{"formula": "monoclinic Bi2 Na2 O2 S1 Se1", "sg": "Cm, No. 8", "xc": "SCAN+rVV10", "remark": "doubtful: it includes the strain energy of another functional's geometry", "energy of formation [eV per atom]": -1.0}